Calculated properties

| formula | symmetry | system | functional | remark | result |
|---|---|---|---|---|---|
| t-phase ZrO2 (space group P42/nmc) with 6.25 cation% La and 6.25 cation% V | - | fully relaxed, single Zr28La2V2O64 SQS | HSE06 on r2SCAN+rVV10 geometries | the same calculation in r2SCAN+rVV10 missed its lab check | energy relative to the monoclinic phase -0.5 meV per formula unit |
| amorphous oxide with a metal composition of In:Ga:Zn = 2:1:2 | - | O atom (bonded to 1 Ga and 2 Zn; 2.77 Å from the defect) at interstitial H (charge -1; as H on metal; nearest metals Zn at 1.6 Å, Ga at 2.9 Å, In at 3.0 Å, Zn at 3.0 Å and In at 3.5 Å) | r²SCAN | such values missed their lab check; a learned potential made the glass; usually not the lowest form at this charge | quadrupole coupling C_Q of ¹⁷O 5.06 MHz; field-gradient asymmetry η 0.43 |
| monoclinic Ga2O3 | - | defect pair of titanium on the gallium site and a vacancy on the oxygen sublattice (Ti_Ga–V_O), CN(Ga site) = 6 O at 2.00 Å on average, CN(O site) = 4 Ga at 2.01 Å on average, total moment 0 μ_B in the +3 charge state and 1 μ_B in the +2 charge state | DD-r2SCAN | one charge is never the lowest (negative U); the pair isn't bound at some charges; the host also self-traps holes; such values missed their lab check | emission width at 0 K (hole capture at charge +2) 0.59 eV |
| cassiterite (SnO2) | - | yttrium on the tin site (Y_Sn), charge 0, spin 1/2, about Cs symmetry, nucleus: Y with 6 O at 2.13 to 2.38 Å, part of the defect, 2.38 Å from the atom with the most spin | DD-PBE0 on HSE06 geometries | - | net spin on the atom (in its Voronoi cell) -0.005 electrons |
| amorphous In-Zn mixed oxide with a molar In-to-Zn ratio of 1:2 | - | Zn atom (bonded to 4 O; 3.72 Å from the defect) at an O vacancy holding two H (charge 0; as two H on metals; the missing O was bonded to 1 In and 3 Zn; nearest metals Zn at 1.9 Å, Zn at 2.0 Å, In at 2.1 Å, Zn at 2.7 Å and Zn at 2.9 Å) | r²SCAN | not checked against measurements; a learned potential made the glass; with the core hole its sign may differ | initial-state Zn 1s binding-energy shift (relative to its element's mean in the defect-free film) 0.03 eV; initial-state Zn 1s binding-energy shift (relative to the same atom without the defect) 0.07 eV |
| theta-Al2O3 | - | defect pair of magnesium on the aluminum site and silicon on the aluminum site (Mg_Al–Si_Al), charge +1, spin 1/2, on the Al site with 4 O at a mean 1.77 Å and the Al site with 6 O at a mean 1.93 Å, about C1 symmetry, nucleus: O with 3 Al at 1.77 to 1.88 Å, 2.6 Å from the atom with the most spin | HSE06 | HSE06, which gave the structure, may spread the hole too far | net p spin on the atom (in its PAW sphere) 0.061 electrons |
| Sn_Ga point defect close to the interface of amorphous HfO2 on amorphous InGa3Zn2O8 | - | d = 0.4 Å from interface 2 into a-InGa3Zn2O8, local coordination 4 × O | HSE06 | one site in one model; shallow levels aren't counted | stable charge across the gap of amorphous InGa3Zn2O8 1 e |
| wurtzite GaN | - | osmium on the gallium site (Os_Ga), charge +3, spin 1, about C3v symmetry, nucleus: Ga with 4 N at 1.93 to 2.00 Å, 5.18 Å from the atom with the most spin | r2SCAN on HSE06 geometries | - | quadrupole coupling eQVzz/h of ⁶⁹Ga 16.8 MHz; net spin on the atom (in its Voronoi cell) 0.000 electrons |
| monoclinic ZrO2 | P2_1/c | carbon at an interstitial site (C_i), spin magnetic moments of 1 and 0 μB in charge states -3 and -4, respectively, metastable in charge state -3 | HISS | one charge is never the lowest (negative U); the same atoms are lower as another defect; such barriers missed their lab check, and real ones can be far lower | classical capture barrier from the configuration-coordinate curves (electron capture at charge -3) 0.11 eV; Marcus capture barrier (electron capture at charge -3) 0.05 eV |
| hydroxylated (111) surface of bixbyite-type In2O3 with a bridging OH coverage of 3.4 nm⁻² | - | C atom (in C2H6In; bonded to 3 H and In; C-In 2.14 Å) of the adsorbed product of the step O-H* + InMe3 → O-InMe2* + CH4, adsorbed at a surface density of 0.56 × 10¹⁴ per cm² | r2SCAN ΔSCF on r2SCAN+rVV10 geometries | its lab check passed, but had no case like this; the product may have lower forms | core-level C 1s binding energy (from the vacuum level of the adsorbate-free surface, calibrated to one measured line) 287.89 eV |
| amorphous HfO2 on monolayer WSe2 | - | O atom (bonded to 1 H at 0.96 Å and 2 Hf at 2.13 Å; bonded to the added H; 1.6 Å into the amorphous HfO2 from the interface) at an O vacancy with added H (charge +3; 0.9 Å into the amorphous HfO2 from the interface) in a stack | PBEsol ΔSCF on HSE06+D3(BJ) geometries | atoms' shifts narrowly missed their lab check; one small model of the interface; includes a wider rearrangement of the stack; an unsure alignment; atoms move off their sites; the passivant doesn't stay bonded at the defect | core-level O 1s binding-energy shift (relative to the mean line inside the amorphous HfO2 without the defect) 1.94 eV; initial-state part of the O 1s shift (relative to the mean line inside the amorphous HfO2 without the defect) 1.24 eV; final-state (screening) part of the O 1s shift (relative to the mean line inside the amorphous HfO2 without the defect) 0.70 eV |
| bare (110)-oriented Mo | - | band of the rock of CH3 bonded to N (the highest in wavenumber of 4 such; one mode per cell) at the reacting site before the step NMe2* → NMe* + CH3* (earlier: NMe2 is adsorbed alone), cell area 1.1 nm² | rev-vdW-DF2 | not checked against measurements | infrared intensity (per cell, field normal to the surface) 5.9 km/mol |
| bare β-Si3N4(10-10) | - | Si atom (bonded to 4 Cl) of intact adsorbed SiCl4, coverage 0.76 per nm² | HSE06 ΔSCF on r2SCAN+rVV10 geometries | its lab check passed, but had no case like this; at best metastable, as a reacted form is lower; less sure, as electrons probably drifted into a level that the hole pulls down | core-level Si 2p3/2 binding energy (from the vacuum level of the adsorbate-free surface, calibrated to one measured line) 110.34 eV; core-level Si 2p3/2 binding-energy shift (relative to the substrate's own line) 2.91 eV |
| SiH3(NMe2) adsorbed on Ge(110), with one H on each top Ge atom | - | molecular adsorption, coverage 0.74 nm⁻² | r2SCAN+rVV10 | - | shortest nonbonded distance from adsorbate H to surface H 2.29 Å; largest change in Si-H bond length on adsorption 0.013 Å; largest change in Si-N bond length on adsorption 0.010 Å |
| amorphous In-Zn mixed oxide with a molar In-to-Zn ratio of 1:1 | - | In atom (bonded to 5 O; to 6 O without the defect; 2.22 Å from the defect) at an O vacancy (charge +2; the missing O was bonded to 2 In and 2 Zn; nearest metals In at 2.1 Å, In at 2.2 Å, Zn at 2.4 Å, Zn at 2.7 Å and Zn at 3.3 Å) | HSE06 on r2SCAN geometries | such values missed their lab check, which had only other elements; a learned potential made the glass | quadrupole coupling C_Q of ¹¹⁵In 229 MHz |
| the aqueous cleavage of the Cd-S bond of Cd(OH)(H2O)2-SH (a cluster model of CdS) by HBr | - | 3 further explicit waters, etchant at 1 mol/L, its parts already together, a path on which the metal first binds the new group | LC-ωPBE-D3(BJ)/SMD//B3LYP-D4 | this method missed its lab check; includes the metal's uptake of water; the metal may hold too few waters | Gibbs energy of the reactant complex relative to the separated reactants (25 °C) -66.4 kJ/mol; Gibbs energy of the first transition state relative to the separated reactants (Cd-Br forms, 25 °C) -61.1 kJ/mol; Gibbs energy of the intermediate relative to the separated reactants (with the bond whole and a new group other than water on the metal, 25 °C) -88.0 kJ/mol; Gibbs energy of the second transition state relative to the separated reactants (Cd-S breaks, 25 °C) -31.7 kJ/mol; Gibbs energy of the product complex relative to the separated reactants (25 °C) -44.5 kJ/mol |
| amorphous oxide with a metal composition of In:Ga:Zn = 2:1:3 | - | O atom (bonded to 1 In, 1 Ga and 2 Zn; 2.62 Å from the defect) at interstitial H (charge -1; as H on metal; nearest metals Zn at 1.6 Å, Zn at 1.7 Å, Zn at 2.8 Å, Zn at 2.8 Å and Ga at 3.0 Å) | r²SCAN | such values missed their lab check; a learned potential made the glass; usually not the lowest form at this charge | quadrupole coupling C_Q of ¹⁷O 1.93 MHz; field-gradient asymmetry η 0.65 |
| amorphous SiO2 with 2.1 OSiMe3 and 2.1 OH per nm² | - | C atom (in C6H10; bonded to 2 C, and to C of the surface) of reacted 3-hexyne (turned into C7H13 (with CH3 from the slab, on Si)), coverage 0.69 per nm² | HSE06 ΔSCF on r2SCAN+rVV10 geometries | not checked against measurements; one small patch, and a learned potential made the glass; the surface is metastable, as it has a lower form; other products may be lower | core-level C 1s binding-energy shift (relative to C bonded to 2 C in gaseous hexyne) -0.61 eV |
| arsenic substituting for a threefold-coordinated silicon atom bonded to three nitrogen atoms close to the interface of SiO2 on Si3N4 | - | 6.8 Å into the a-Si3N4 from interface 1 | HSE06 | one site in one model | net spin moment (charge state -2) 0.00 μB; length of the As atom's shortest bond, to N (charge state -2) 1.905 Å; intrinsic atomic orbital (IAO) charge of the As atom (charge state -2) 0.34 e |
| Si(100)-2×1 slab with the dangling bond of every dimer atom saturated by one H | - | reaction Si-H* + W(NtBu)2(NMe2)2 → Si-NMe2* + WH(NtBu)2(NMe2) (ligand's swap with surface hydrogen), 1.18 nm² supercell | r2SCAN+rVV10 | - | length of the new Si-N bond in the product 1.73 Å |
| gas-phase protolysis SiH(N(CH3)2)(NH2)2 + NH3 → Si(N(CH3)2)(NH2)3 + H2 | - | - | transition-state theory with Eckart tunneling on ωB97M-V//ωB97X-D3(BJ) | this method missed its lab check on rates | log10 of the rate constant in cm³ molecule⁻¹ s⁻¹ (100 °C, high-pressure limit) -34.2; log10 of the rate constant in cm³ molecule⁻¹ s⁻¹ (200 °C, high-pressure limit) -30.1; log10 of the rate constant in cm³ molecule⁻¹ s⁻¹ (300 °C, high-pressure limit) -27.4; log10 of the rate constant in cm³ molecule⁻¹ s⁻¹ (400 °C, high-pressure limit) -25.4 |
| hydroxylated wurtzite ZnO(0001), with 5.6 bridging OH per nm² | - | Cl atom (bonded to Al, and to Zn of the surface; Cl-Al 2.46 Å, Cl-surface Zn 2.63 Å) of intact adsorbed AlCl3, coverage 0.92 per nm² | r2SCAN ΔSCF on r2SCAN+rVV10 geometries | not checked against measurements; the slab has an unscreened polarization field; partly dissociated, with a bond stretched by over 18%; at best metastable, as a reacted form is lower; a bond of the surface opens | core-level Cl 2p3/2 binding-energy shift (relative to Cl bonded to Al in gaseous AlCl3) -5.08 eV; initial-state part of the Cl 2p3/2 shift (relative to Cl bonded to Al in gaseous AlCl3) -3.38 eV; final-state (screening) part of the Cl 2p3/2 shift (relative to Cl bonded to Al in gaseous AlCl3) -1.70 eV |
| O vacancy near the SiO2/Si0.5Ge0.5(001) interface, Si0.5Ge0.5 coherently strained to Si | - | 0.9 Å into the Si0.5Ge0.5 from interface 1, total charge 0, reaction: Si-Si + H2O → Si-OH + H-Si | HISS + transition-state theory with a kT/h prefactor | one path at one site in one model; the bonds that change differ from those named; the reactants have a lower arrangement; not checked against measurements | log10 of the zero-point-corrected forward rate per second (at 125 °C) 10.1; log10 of the zero-point-corrected forward rate per second (at 400 °C) 11.5 |
| the gas-phase reaction Ru(dmpd)2 + SiH(NH2)3 → RuH(dmpd) + Si(NH2)3(CH(C(CH2)(CH3))2) | - | second reactant: a molecular model of a hydride on nitride; surface modeled: silicon nitride; dmpd: 2,4-dimethylpentadienyl | transition-state theory with Eckart tunneling on PW6B95-D3(BJ)//ωB97X-D3(BJ) | not checked against measurements; another of the model's groups binds in the highest saddle, which may lie too low | log10 of the rate constant in cm³ molecule⁻¹ s⁻¹ (100 °C, high-pressure limit) -40.6; log10 of the rate constant in cm³ molecule⁻¹ s⁻¹ (200 °C, high-pressure limit) -33.7; log10 of the rate constant in cm³ molecule⁻¹ s⁻¹ (300 °C, high-pressure limit) -30.3; log10 of the rate constant in cm³ molecule⁻¹ s⁻¹ (400 °C, high-pressure limit) -28.1 |
| amorphous oxide with a metal composition of In:Ga:Zn = 3:2:1 | - | In atom (bonded to 5 O; 3.36 Å from the defect) at interstitial H (charge -1; as a hydroxyl; nearest metals In at 2.6 Å, In at 2.6 Å, Ga at 2.7 Å, In at 2.7 Å and Ga at 3.0 Å) | r²SCAN | such values missed their lab check, which had only other elements; a learned potential made the glass; it may ionize in a larger cell; metals trap two of the electrons, and in HSE06 such forms are almost never as stable as charge +1 | quadrupole coupling C_Q of ¹¹⁵In 317 MHz; field-gradient asymmetry η 0.41 |
| cleavage of the Si–Sn bond by aqueous HF2⁻ in the SiH2(OH)-SnH3 cluster model of SiGeSn | - | associative pathway, 3 additional explicit waters, etchant concentration 1 mol/L | DLPNO-CCSD(T)/CBS//B3LYP-D4 plus ωB97M-V/SMD solvation | this method missed its lab check; rough, as its top isn't a saddle | Gibbs energy barrier at 25 °C (largest rise from the reactants or any minimum reached first) 46.6 kJ/mol; log10 of the Eyring rate per bond in s⁻¹ (25 °C, 1 mol/L of etchant) 4.6 |
| amorphous Ga-Zn mixed oxide with a molar Ga-to-Zn ratio of 5:1 | - | O atom (bonded to 3 Ga; 3.37 Å from the defect) at an O vacancy (charge 0; the missing O was bonded to 3 Ga; nearest metals Ga at 1.4 Å, Ga at 1.6 Å, Ga at 2.6 Å, Ga at 3.3 Å and Ga at 3.3 Å) | r²SCAN | not checked against measurements; a learned potential made the glass; includes a lasting rearrangement of the glass; with the core hole its sign may differ | initial-state O 1s binding-energy shift (relative to its element's mean in the defect-free film) 0.60 eV; initial-state O 1s binding-energy shift (relative to the same atom without the defect) -0.20 eV |
| 2H-WS2 | - | defect pair of a vacancy on the tungsten sublattice and hydrogen at an interstitial site (V_W–H_i), 2H polytype, at the measured lattice, charge -1, Cs symmetry, local vibrational mode: the 3rd highest of 3, a bend or wag of H across its bond to S | HSE06 | the ground state's spin is unsure | harmonic wavenumber 694 cm-1 |
| zinc-blende BP | F-43m | Y on B's site, charge +2, Y relaxed off the site, no free-carrier scattering, 1e20 defects/cm³ | r2SCAN + T-matrix and Boltzmann transport | this method missed its lab check on dopants that give free carriers; rough, as its electronic state depends on the k-points; rough, as an atom is too loosely held to be harmonic; sensitive to a small gap between the defect's levels; its structure depends on the supercell's size | mean phonon-defect scattering rate from the force-constant change alone (1.5 THz) 6.5 ns⁻¹; mean phonon-defect scattering rate from the force-constant change alone (2 THz) 73 ns⁻¹; mean phonon-defect scattering rate from the force-constant change alone (3 THz) 11 ns⁻¹; mean phonon-defect scattering rate from the force-constant change alone (4 THz) 210 ns⁻¹; mean phonon-defect scattering rate from the force-constant change alone (6 THz) 130 ns⁻¹; mean phonon-defect scattering rate from the force-constant change alone (8 THz) 190 ns⁻¹ |
| N2H4(a) + I(a) → NH2NH(a) + HI(a) on an ε-TaN(10-11) slab terminated by N atoms | - | - | rev-vdW-DF2 | - | N-H distance in the transition state (breaking bond) 2.14 Å; H-I distance in the transition state (forming bond) 1.68 Å; magnitude of the transition state's imaginary frequency (rigid slab) 202 cm-1; net Bader charge on the adsorbate in the transition state -0.49 e; zero-point correction to the forward barrier -0.20 eV |
| bare HfO2(001) (monoclinic, rearranged, 11.4 HBr adsorbed per nm²) | - | 1.05 nm² surface cell | r2SCAN+rVV10 | a rebuilt layer, which a real surface needn't reach; from a provisional projection | mean ICOHP of the intact back bonds to Hf before the modification (lifted surface O bonded to 2 H of the added atoms) -7.65 eV; mean ICOHP of the intact back bonds to Hf after the modification (lifted surface O bonded to 2 H of the added atoms) -3.67 eV |
| [WO2(C4H4O5)(OH)]⁻ anion in water | - | distorted octahedral, singlet, ligand bound by 1 alcohol O and 2 carboxyl O, protonated at carboxyl O; ligand, in any protonation state: L-malate | B3LYP-D4/C-PCM with no outer waters | - | highest harmonic wavenumber 3790 cm-1 |